DFT results

formula & symmetry & system & method & result \\
\hline
Hf2Ni2Si3 & P2_1/m, no. 11 & arsenic at the silicon position (As_{Si}) (3-fold site), 1 in every 12 substituted & rVV10 & mean density of states in a window of roughly ±0.4 eV centred on EF 0.428 states/eV per atom \\
silicon monoselenide (SiSe) & Cmc2_1, no. 36 & freestanding sheet, 2-layer & r2SCAN+D3(BJ) & energy of cleavage 0.3 J/m^2 \\
Si5GeSn4 & C2 & Ga substituting for Si (site 5 of 5), 1 in 15 & r²SCAN & a-axis length 5.915 angstrom; cell parameter along the b axis 29.85 angstrom; lattice parameter c 4.189 angstrom; average bond length at the dopant site (4 nearest neighbors) 2.546 angstrom; ΔV_atom/V_atom 0.361 % \\
(001)-oriented CaLa2Zn surface & Immm, no. 71 & film thickness 12.3 Å & HSEsol+SOC & mean density of states in a window of roughly ±0.2 eV centred on EF 1.030 states/eV per atom \\
Ga3Al5P4As4 & R3m & neutral P vacancy (site 3 of 4), 48-atom cell, from the pure elements & r²SCAN & E_f 4.0 eV \\
AuAg3 & C2/m, no. 12 & neutral silver monovacancy (V_{Ag}) (next to 9 Ag and 3 Au), 36-atom supercell, Ag-rich conditions & MACE-MPA-0 (machine-learned potential) & E_f 0.7 eV \\
KCO2H & Cmcm, no. 63 & - & r2SCAN+D3(BJ) & theoretical Eg^dir 4.773 eV \\
YAgAl & P-6m2, no. 187 & - & MACE-MPA-0 (machine-learned potential) & elastic stiffness constant C44 40.91 GPa; Poisson's ratio from the Hill-averaged bulk and shear moduli 0.259; vL (polycrystal) 4.518 km s⁻¹; S-wave velocity of the polycrystalline material 2.575 km s⁻¹; Debye temperature (elastic) 304.3 K \\